DFT results

Al diffusion along the (21-31) twin boundary in hcp Ru by r2SCAN (remark: this method missed its lab check) → Q along [-12-1-3] (formation + migration) 2.56 eV, activation energy including any defect formation (in the plane, perpendicular to [-12-1-3]) 2.99 eV, minimum activation energy over directions, referenced to bulk diffusion -2.19 eV, Qgb,min − Q_bulk + E_seg -2.78 eV